single interstitial Ir atom in a-GeSe2, in charge state +2, EF = (E_VBM + E_CBM)/2, averaged over the most favourable site per cell by DD-PBE0 on r2SCAN geometries (remark: not checked against measurements; a learned potential made the glass; the guest binds to a flaw of the glass in some cells) => solution energy (against a free Ir atom) -6.19 eV
tetragonal strontium titanium oxide, cobalt-on-titanium substitution (Co_Ti), spin-polarized, total moment 1 μB at charge state 0 and 2 μB at charge state -1, not the lowest-energy structure but a metastable one at charge state -1 by DD-r2SCAN (remark: the spin is unsure; a lower electronic state was found; depends on the cell's size; may include a distortion of the host itself; such values missed their lab check) => relaxation energy (charge 0, from the geometry of charge -1) 1.08 eV, Huang Rhys factor (charge 0, from the geometry of charge -1) 32, effective phonon energy (charge 0, along the 0/-1 configuration coordinate) 27 meV, relaxation energy (charge -1, from the geometry of charge 0) 1.23 eV, Huang Rhys factor (charge -1, from the geometry of charge 0) 32, effective phonon energy (charge -1, along the 0/-1 configuration coordinate) 32 meV
bare hexagonal La2O3(0001), ordered monolayer of the amine C12H27N (R-NH2 → RNH2*, R = dodecyl), 4.99 molecules per nm², 2 per cell by optB88-vdW on rev-vdW-DF2 geometries (remark: not checked against measurements) => reaction energy per molecule (from the uncoated surface and the gas, negative if favourable) -1.73 eV
Si–N bond breaking mediated by two HF in the SiCN model compound Si(CH3)3-NHSiH3 in water, associative reaction path, 1 M etchant as a preformed complex, 3 added explicit waters by ωB97M-V/SMD//B3LYP-D4 (remark: this method missed its lab check) => Gibbs energy of the reactant complex relative to the separated reactants (25 °C) 12.6 kJ/mol, Gibbs energy of the first transition state relative to the separated reactants (Si-F forms and H transfer, 25 °C) 31.6 kJ/mol, Gibbs energy of the intermediate relative to the separated reactants (adduct, 25 °C) 8.7 kJ/mol, Gibbs energy of the product complex relative to the separated reactants (25 °C) -35.2 kJ/mol